At the PBE+D3 level, a sheet of 2H-SnS2 (P-3m1) (1 layer) shows a mean electron effective mass of 0.37 electron masses. At the DFT-PBEsol level, monoclinic Cd<sub>3</sub>HgS<sub>4</sub> (Cm, #8) shows a mean electron effective mass of 0.08 electron masses. At the optB86b-vdW level, triclinic Mg<sub>4</sub>Sn<sub>2</sub>SiGeN<sub>8</sub> (P1, #1) shows a mean electron effective mass of 0.24 electron masses. At the r2SCAN+D3(BJ) level, Sn2GeSe6 (C2/m) (remark: doubtful: the gap is so narrow that the bands may be inverted) shows a mean electron effective mass of 0.27 electron masses. According to r2SCAN+D3(BJ), InTeI (P21/c) has a mean electron effective mass of 1.11 electron masses. According to DFT-PBEsol, Ba2SiGeO6 (P21) has a mean electron effective mass of 0.43 electron masses. According to r2SCAN+D3(BJ), cubic Sr<sub>4</sub>Se<sub>3</sub>S (Pm-3m, #221) has a mean electron effective mass of 0.39 electron masses. At the DFT-PBEsol level, monoclinic ZnCdSe<sub>2</sub>O<sub>6</sub> (P2<sub>1</sub>/c, #14) shows a mean electron effective mass of 0.65 electron masses. At the DFT-PBE level, trigonal ScGe<sub>2</sub>SbSe<sub>5</sub> (P3m1, #156) (remark: doubtful) shows a mean electron effective mass of 0.58 electron masses. At the rev-vdW-DF2 level, an atomically thin sheet of monoclinic HfPtS<sub>2</sub>Se<sub>2</sub> (Pm, #6) (number of layers: 1) shows a mean electron effective mass of 0.42 electron masses. According to DFT-PBE, cubic KRb₃Cd₄Cl₁₂ (Im3̄m) has a mean electron effective mass of 0.25 electron masses. According to DFT (r2SCAN), ZnCdGeSiO6 (Pc) has a mean electron effective mass of 0.27 electron masses. According to DFT-PBEsol, LaYTa2O8 (C2) has a mean electron effective mass of 1.35 electron masses. At the DFT-PBE level, In3Al2As4P (Imm2) shows a mean electron effective mass of 0.04 electron masses. According to DFT (LDA), rhombohedral GeSb<sub>2</sub>S<sub>2</sub>Te<sub>2</sub> (R3m, #160) (remark: doubtful: the gap is so narrow that the bands may be inverted) has a mean electron effective mass of 0.09 electron masses. According to DFT (r2SCAN), orthorhombic Ag<sub>5</sub>PS<sub>4</sub> (Cmc2<sub>1</sub>, #36) has a mean electron effective mass of 0.35 electron masses. At the rev-vdW-DF2 level, Bi2Se2IBr (Pmn21) shows a mean electron effective mass of 0.29 electron masses. At the DFT-PBE level, tetragonal Al<sub>4</sub>AsP<sub>3</sub>O<sub>16</sub> (I-4, #82) shows a mean electron effective mass of 0.85 electron masses. According to DFT (r2SCAN), tetragonal BaPbSr<sub>2</sub>Sn<sub>4</sub>O<sub>12</sub> (I4/mmm, #139) has a mean electron effective mass of 0.24 electron masses. At the GLLB-SC level, an atomically thin sheet of monoclinic InGaSeTe (Cm, #8) (number of layers: 1) shows a mean electron effective mass of 0.23 electron masses. At the WC level, trigonal Ga<sub>2</sub>BAl<sub>3</sub>As<sub>6</sub> (P31m, #157) shows a mean electron effective mass of 0.08 electron masses. At the DFT-PBEsol level, In2TeS (Pmn21) (remark: doubtful: the k-points may have missed a band edge, or a crossing of bands) shows a mean electron effective mass of 0.22 electron masses. At the DFT-PBE level, monoclinic YGaSc<sub>3</sub>InN<sub>6</sub> (Cm, #8) (remark: doubtful) shows a mean electron effective mass of 0.41 electron masses. According to DFT-PBE, triclinic Mg<sub>4</sub>Ge<sub>2</sub>SnSiN<sub>8</sub> (P1, #1) has a mean electron effective mass of 0.26 electron masses. At the WC level, rhombohedral MgZn<sub>4</sub>Te<sub>5</sub> (R3m, #160) shows a mean electron effective mass of 0.09 electron masses. At the DFT-PBEsol level, orthorhombic Y<sub>2</sub>AlInN<sub>4</sub> (Pmm2, #25) shows a mean electron effective mass of 0.46 electron masses. According to PBE+D3(BJ), an atomically thin sheet of monoclinic Hf<sub>2</sub>TiS<sub>6</sub> (C2/m, #12) (number of layers: 1) has a mean electron effective mass of 0.54 electron masses. At the PBE+D3(BJ) level, monoclinic MoW<sub>2</sub>Se<sub>3</sub>Te<sub>3</sub> (Cm, #8) (remark: doubtful) shows a mean electron effective mass of 0.50 electron masses. According to DFT-PBE, cubic MgZnAl<sub>4</sub>O<sub>8</sub> (F-43m, #216) has a mean electron effective mass of 0.35 electron masses. According to DFT (r2SCAN), monoclinic Sn<sub>2</sub>Ge<sub>4</sub>Se<sub>3</sub>Te<sub>3</sub> (Cm, #8) has a mean electron effective mass of 0.16 electron masses. According to DFT-PBE, a sheet of PtPdSe2Te2 has a mean electron effective mass of 0.76 electron masses. At the r2SCAN+rVV10 level, rhombohedral PbBi<sub>2</sub>Se<sub>4</sub> (R-3m, #166) shows a mean electron effective mass of 0.15 electron masses.